Calculated properties

Q: What does HSE06 give for a (11-20) slab of La1 S1 Se1 Tl1 (space group R3m, rhombohedral) (6.4 Å thick film)?
A: The electron affinity is 2.58 eV.

Q: What does r²SCAN give for Cu substituting for Mo in MoIr3 (space group P63/mmc) (1 in 6)?
A: The lattice constant a is 5.483 Å, the c is 4.389 Å, the average distance from the dopant site to its 12 nearest neighbors is 2.736 Å and the volumetric strain based on volume per atom is -0.683 %.

Q: What does HSE06 give for a (100) slab of vanadium sesquioxide (V2O3) (space group C2/m, monoclinic) (9.9 Å thick film) (remark: doubtful: it includes the strain energy of another functional's geometry)?
A: The E_surf is 1.15 J/m^2.

Q: What does HSE06 give for ordered K0.5Li0.5TaO3 (space group R3, rhombohedral)?
A: The calculated band-gap energy is 4.37 eV.

Task: estimate the PBEsol result for a (100) slab of Fe3 Ga1 Ni4 (space group I4/mmm, tetragonal) (7.1 Å thick film).
Answer: work function Φ 4.75 eV

Task: estimate the GAM result for neutral N_i in Al5 Nb1 Ni1 Ru5 (space group I-4m2, tetragonal) (24-atom supercell, elemental reference states) (remark: doubtful: it includes the strain energy of another functional's geometry).
Answer: ΔEf 2.95 eV

Task: estimate the HSE06 result for a (100) slab of P1 Sc1 Sr1 (space group P4/nmm, tetragonal) (16.6 Å thick film).
Answer: density of states within about 0.2 eV of the Fermi energy 0.531 states/eV per atom

Task: estimate the r2SCAN-L result for Si_Sb in Pt5 Sb1 Sn1 (space group P4/mmm, tetragonal) (site fraction 1/4).
Answer: density of states within about 0.4 eV of the Fermi energy 0.336 states/eV per atom